WC gives rhombohedral CsBr (cesium bromide) [R3m, rhombohedral] (remark: doubtful: it includes the strain energy of another functional's geometry) an energy relative to the CsCl-type phase of 12.96 meV per atom.
rev-vdW-DF2 predicts that orthorhombic Sn3Si6C [Imm2, orthorhombic] has a density of states N(E) averaged over approximately E_F ± 0.2 eV of 0.127 states/eV per atom.